Simulation summary

compound, case, method, remark, s contribution to the local spin moment in the PAW sphere [electrons], on-site p spin magnetisation within the PAW radius [electrons], d-orbital spin population in the atom's PAW sphere [electrons]
low-density amorphous InGaZnO4 (4.75 g/cm³), "Zn atom (neighbours O at 1.98, 2.00, 2.02 and 2.02 Å; nearest metal Zn at 2.78 Å; 5.06 Å from the defect) at an O vacancy (charge +1; the missing O was bonded to 1 In, 1 Ga and 1 Zn; nearest metals In at 1.8 Å, Zn at 2.0 Å, Ga at 2.8 Å, In at 3.6 Å and Zn at 4.0 Å)", LAK on r2SCAN geometries, a learned potential made the glass; this form is never the stable one in HSE06, 0.001, 0.002, 0.004
amorphous In-Ga-Zn-O (In:Ga:Zn = 2:1:1), "In atom (neighbours O at 2.09, 2.12, 2.19, 2.24 and 2.33 Å; H at 2.07 Å; nearest metal Zn at 3.05 Å; 2.07 Å from the defect) at interstitial H (charge 0; as H on metal; nearest metals Zn at 1.7 Å, In at 2.1 Å, Zn at 2.6 Å, In at 2.8 Å and In at 3.0 Å)", HSE06 on r2SCAN geometries, a learned potential made the glass; the structure isn't a minimum in HSE06; this form is never the stable one in HSE06, -0.006, 0.001, 0.009